Computed values

PbS (P6₃mc), (112̄0) surface plane, 4.1 Å film by r²SCAN -> nearest-neighbor distance averaged over all atoms 2.677 Å, extent of the slab's atomic coordinates along the surface normal 1.944 Å, shortest interatomic distance 2.677 Å
wurtzite InSb (P6₃mc), (112̄0) surface plane, 11.7 Å film by GGA-PBE -> nearest-neighbor distance averaged over all atoms 2.852 Å, extent of the slab's atomic coordinates along the surface normal 9.850 Å, shortest interatomic distance 2.826 Å